Simulation summary

Within rev-vdW-DF2//r2SCAN+rVV10, the reaction MoO2Cl2 → MoO2Cl* + Cl* at a full inhibitor layer of bis(dimethylamino)dimethylsilane (bound by SiMe2(NMe2)2 + H* → SiC4H12N* + C2H7N; 1.7 per nm²) on a-HfO₂ with an OH site density of 6.7 sites/nm² (1.19 nm² cell) (remark: not checked against measurements; in the adsorbed product the ligand only bridges to the surface; one patch of a glass that a learned potential made) is found to have a ΔE_rxn (separated reactants → adsorbed products) of -1.21 eV. The reaction [C4H9S]* + AlHMe2 → Me* + [C4H9S]AlHMe (AlHMe2 = hydridodimethylaluminium) at a full inhibitor layer of butanethiol (bound by BuSH → C4H9S* + ½ H2; 5.6 per nm²) on TiN(100) (clean surface) (1.78 nm² cell) was studied in optB88-vdW//r2SCAN+rVV10 (remark: not checked against measurements; other bonds change too; the reference layer relaxed to a lower form), where its ΔE, separated reactants → separated products equals 1.31 eV.